DFT results

With r2SCAN meta-GGA, we obtain for Cu-for-Ni substitution at the Si-terminated NiSi₂(111) ∥ N-terminated TiN(111) CSL interface (substituting for Ni 2.4 Å from the interface plane, one solute atom per 0.88 nm², matched at 7:12 surface cells, rotated by 10.9°, TiN strained by -2.8% and -2.8%) (remark: not checked against measurements; an idealized interface, with no sites tried inside the TiN) a segregation energy from a substitutional site in bulk NiSi2 (negative if bound) of -0.61 eV.

Calculations on a Ti_Si substitutional defect at the Σ5 (210)[001] symmetric tilt GB in NiSi₂ (fluorite) (substituting on the most compressed Si site, one solute atom per 1.30 nm²) with r2SCAN meta-GGA (remark: not checked against measurements) yield a segregation energy from a substitutional site in bulk NiSi2 (negative if bound) of -0.06 eV.